Simulation summary

[r2SCAN] YMo2Ge2C [P4/mmm]: ħω_p = 3.71 eV, Fermi velocity vF (rms) = 4.13 ×10⁵ m/s, bulk resistivity × electron mean free path = 16.1 ×10⁻¹⁶ Ω m², minimum plasma frequency = 3.41 eV, largest principal plasma frequency = 3.85 eV, product of resistivity and electron mean free path along the most favourable axis = 15.4 ×10⁻¹⁶ Ω m²
[r2SCAN+rVV10] Cs6PbS4 [P63mc]: mean Cs Bader volume = 38.4 Å^3, mean Pb Bader volume = 27.9 Å^3, mean S Bader volume = 39.6 Å^3
[HSE06 + SOC] AgIn3As2Te2 [P-4m2]: largest principal hole effective mass = 0.61 mₑ, effective hole mass for density of states calculations = 0.27 mₑ, effective density of states in the valence band at 300 K = 3.6e+18 cm^-3
[r2SCAN] La2YPt2 [P4/mbm]: electric field gradient Vzz at La = 7.20 ×10²¹ V/m², lanthanum electric field gradient (EFG) asymmetry parameter = 0.97, abs(CQ) for La = 35.8 MHz, highest-frequency La NQR line = 6.90 MHz, electric field gradient Vzz at Y = 5.51 ×10²¹ V/m², yttrium electric field gradient (EFG) asymmetry parameter = 0.00
[r2SCAN] Cr3Al4 [I4/mmm] (remark: metallic, and in good metals electrons carry most of the heat): Pugh's ratio B/G = 1.23, longitudinal wave speed cL = 7.18 km/s, shear sound velocity = 4.48 km/s, mean sound velocity vm = 4.94 km/s, characteristic Debye temperature Θ = 613 K, theoretical minimum κL = 1.6 W/m-K
[r2SCAN+rVV10] CuTa2F12 [P-1]: single-crystal elastic constant C11 = 37.1 GPa, single-crystal elastic constant C12 = 13.4 GPa, single-crystal elastic constant C13 = 13.9 GPa, single-crystal elastic constant C22 = 71.8 GPa, single-crystal elastic constant C23 = 16.2 GPa, single-crystal elastic constant C33 = 39.6 GPa
[r2SCAN] Ca2Ni3PtSi4 [P-4m2]: ε′(633 nm) = -5.6, absorptive part ε2 of the complex permittivity for 633 nm light = 13
[r2SCAN+rVV10] CsIBr4 [C2/c]: theoretical Eg (direct) = 2.18 eV, bandgap calculated with spin–orbit coupling (SOC) = 2.05 eV